Calculated properties

cubic ordered Zn₀.₇₅Cd₀.₂₅Te [#215]
functional: bond-order (force field)
energy of mixing from ZnTe and CdTe in the R3m structure: 3.573 meV/atom